## bare (10-10) face of AlN, C atom (bonded to 2 H, C and Al; one of 2 alike) of intact adsorbed AlEt3, coverage 1.08 per nm²
HSE06 ΔSCF on r2SCAN+rVV10 geometries results
remark: not checked against measurements; partly dissociated, with a bond stretched by over 18%; at best metastable, as a reacted form is lower
C 1s binding energy shift relative to C bonded to 2 H, C and Al in gas-phase triethylaluminum: -0.80 eV

## Ru(0001), with a quarter layer of O in hcp hollows (2×2), C atom (in C12H9Co2O6; bonded to C and 2 Co, and to 2 Ru of the surface) of reacted dicobalt hexacarbonyl tert-butylacetylene (split into C12H9Co2O6 (on O and Ru) and H (on Ru)), coverage 0.57 per nm²
r2SCAN ΔSCF on r2SCAN+rVV10 geometries results
remark: not checked against measurements; other products may be lower
core-level C 1s binding-energy shift (relative to C bonded to H, C and 2 Co in gaseous CCTBA, after adding the adsorbate-free surface's work function): -1.06 eV
initial-state part of the C 1s shift (relative to C bonded to H, C and 2 Co in gaseous CCTBA, after adding the adsorbate-free surface's work function): 1.22 eV
final-state (screening) part of the C 1s shift (relative to C bonded to H, C and 2 Co in gaseous CCTBA, after adding the adsorbate-free surface's work function): -2.28 eV

## (101) surface of α-cristobalite SiO2 with a single-silanol density of 4.9 nm⁻², C atom (in C4H10GaO3; bonded to 2 H, C and Ga) of the adsorbed product of the step O-GaEt2* + O3 → O-GaEt(OOOEt)* (earlier: GaEt3 binds at O-H and loses Et as C2H6), coverage 0.61 per nm²
r2SCAN ΔSCF on r2SCAN+rVV10 geometries results
remark: not checked against measurements; the product may have lower forms
core-level C 1s binding-energy shift relative to C bonded to 2 H, C and Ga in gaseous GaEt3: 0.34 eV
initial-state contribution to the C 1s core-level shift relative to C bonded to 2 H, C and Ga in gas-phase GaEt3: 0.86 eV
final-state (screening) part of the C 1s shift (relative to C bonded to 2 H, C and Ga in gaseous GaEt3): -0.52 eV

## hydroxylated (001) surface of monoclinic HfO2 with 7.6 bridging OH groups per nm², C atom (in C5HF6O2; bonded to 3 F and C; one of 2 alike) of reacted hexafluoroacetylacetone (enol) (split into C5HF6O2 (on Hf) and H (on O)), coverage 0.95 per nm²
PBEsol ΔSCF on r2SCAN+rVV10 geometries results
remark: not checked against measurements; other products may be lower
C 1s core-level shift relative to C bonded to 3 F and C in gas-phase Hhfac, averaged over 2 such atoms: -1.64 eV

## clean α-Al2O3(1-102) slab, C atom (in C5H7O2; bonded to O and 2 C; one of 2 alike) of reacted acetylacetone (enol) (split into C5H7O2 (on Al) and H (on O)), coverage 0.82 per nm²
r2SCAN ΔSCF on r2SCAN+rVV10 geometries results
remark: not checked against measurements; other products may be lower; less sure, as electrons probably drifted into a level that the hole pulls down
ΔEB C 1s vs. gas-phase Hacac C bonded to O and 2 C (C–O 1.25 Å, C–C 1.43–1.50 Å): -0.57 eV
final-state (screening) part of the C 1s shift (relative to C bonded to O and 2 C in gaseous Hacac, C-O 1.25 Å, C-C 1.43 to 1.50 Å): -1.16 eV

## Mo(110) with one threefold-site O atom per two top-layer Mo atoms (2×1 periodicity), C atom (bonded to 3 H and C; C-C 1.51 Å) of intact adsorbed Hf(NEtMe)4, coverage 0.55 per nm²
RPBE ΔSCF on r2SCAN+rVV10 geometries results
remark: not checked against measurements; at best metastable, as a reacted form is lower
core-level C 1s binding-energy shift (relative to C bonded to 3 H and C in gaseous Hf(NEtMe)4, after adding the adsorbate-free surface's work function): -0.95 eV

## 4H-SiC [P63mc], interstitial Ir, 4H polytype, charge -1, atom: C with 3 Si at 1.76 to 1.88 Å and 1 Ir at 2.08 Å, 2.1 Å from the defect
PBEsol ΔSCF on r2SCAN geometries results
remark: such values missed their lab check
C 1s XPS chemical shift vs. the equivalent site in the defect-free crystal: -1.12 eV
C 1s core-level shift with respect to the site-averaged pristine bulk value: -1.15 eV

## bare wurtzite ZnO(10-10), C atom (in C5H7O2; bonded to 3 H and C; one of 2 alike) of reacted acetylacetone (enol) (split into C5H7O2 (on Zn) and H (on O)), coverage 0.75 per nm²
r2SCAN ΔSCF on r2SCAN+rVV10 geometries results
remark: not checked against measurements; other products may be lower
core-level C 1s binding-energy shift relative to C bonded to 3 H and C in gaseous Hacac, a mean over 2 such atoms: -0.78 eV
initial-state part of the C 1s shift (relative to C bonded to 3 H and C in gaseous Hacac, a mean over 2 such atoms): 0.41 eV
final-state (screening) part of the C 1s shift (relative to C bonded to 3 H and C in gaseous Hacac, a mean over 2 such atoms): -1.19 eV

## pristine (10-10) facet of β-phase Si3N4, C atom (in C2H5; bonded to 2 H and C, and to Si of the surface) of reacted ZnEt2 (split into C2H5Zn (on N) and C2H5 (on Si)), coverage 0.76 per nm²
HSE06 ΔSCF on r2SCAN+rVV10 geometries results
remark: not checked against measurements; other products may be lower
carbon 1s core-level binding energy shift relative to C with 2 H, C and Zn neighbours in gaseous diethylzinc: 0.46 eV

## bare Rh(111), C atom (bonded to H, 2 C and Ru; C-C 1.49 to 1.50 Å, C-Ru 2.16 Å) of intact adsorbed RuCp2, coverage 1.01 per nm²
RPBE ΔSCF on r2SCAN+rVV10 geometries results
remark: not checked against measurements; partly dissociated, with a bond stretched by over 18%; at best metastable, as a reacted form is lower
vacuum-referenced C 1s binding-energy shift (work function of the adsorbate-free surface added) vs. C bonded to H, 2 C and Ru in gas-phase bis(cyclopentadienyl)ruthenium: -1.34 eV

## adsorbate-free Cu (100) facet, C atom (in C2H5Zn; bonded to 2 H, C and Zn) of the adsorbed product of the step ZnEt2 → ZnEt* + Et*, coverage 0.99 per nm²
RPBE ΔSCF on r2SCAN+rVV10 geometries results
remark: not checked against measurements; the product may have lower forms
core-level C 1s binding-energy shift (relative to C bonded to 2 H, C and Zn in gaseous ZnEt2, after adding the adsorbate-free surface's work function): -1.82 eV

## bare (100) face of TiN, C atom (in C6H18N3Sn; bonded to 3 H and N; one of 6 alike) of the adsorbed product of the step Sn(NMe2)4 → Sn(NMe2)3* + NMe2*, coverage 0.86 per nm²
r2SCAN ΔSCF on r2SCAN+rVV10 geometries results
remark: not checked against measurements; the product may have lower forms; the hole is probably overscreened in this small cell
Fermi-referenced carbon 1s binding energy plus the adsorbate-free surface's work function, minus the 1s binding energy of carbon bonded to 3 H and N in gaseous Sn(NMe2)4: -1.90 eV
final-state (screening) part of the C 1s shift (relative to C bonded to 3 H and N in gaseous Sn(NMe2)4, after adding the adsorbate-free surface's work function): -2.05 eV

## Ge(100)(2×1) with 0.5 ML OH and 0.5 ML H paired on each dimer, with OH confined to one side of the row, C atom (in C6H18N3Ti; bonded to 3 H and N; one of 6 alike) of the adsorbed product of the step O-H* + Ti(NMe2)4 → O-Ti(NMe2)3* + HNMe2, coverage 0.78 per nm²
PBEsol ΔSCF on r2SCAN+rVV10 geometries results
remark: not checked against measurements; the product may have lower forms
carbon 1s core-level binding-energy shift relative to C bonded to 3 H and N in gaseous Ti[N(CH3)2]4, mean of 8 atoms of this kind: -1.00 eV

## clean rutile TiO2(110) surface, C atom (in CH3; bonded to 3 H, and to Ti of the surface) of the adsorbed product of the step InMe3 → InMe2* + Me*, coverage 0.87 per nm²
HSE06 ΔSCF on r2SCAN+rVV10 geometries results
remark: not checked against measurements; the product may have lower forms
C 1s core-level shift (CLS) referenced to C with 3 H and one In as bonded neighbors in the free TMIn molecule: -0.71 eV

## amorphous Ta2O5 surface at a coverage of 4.7 OH per nm², C atom (in C4H10Al; bonded to 3 H and C; C-C 1.53 Å) of the adsorbed product of the step O-H* + AlEt3 → O-AlEt2* + C2H6, coverage 0.79 per nm²
PBEsol ΔSCF on r2SCAN+rVV10 geometries results
remark: not checked against measurements; one small patch, and a learned potential made the glass; the surface is metastable, as it has a lower form; the product may have lower forms
ΔEB(C 1s) relative to C bound to 3 H and C in the free Al(C2H5)3 molecule: -1.17 eV

## hydroxylated (-111) surface of monoclinic ZrO2 with 4.5 bridging OH groups per nm², C atom (bonded to 3 H and C; C-C 1.52 Å) of intact adsorbed GaEt3, coverage 0.75 per nm²
PBEsol ΔSCF on r2SCAN+rVV10 geometries results
remark: not checked against measurements; a bond of the surface opens
C 1s core-level shift (CLS) referenced to the C atom with 3 H and one C as neighbors in an isolated GaEt3 molecule: -0.98 eV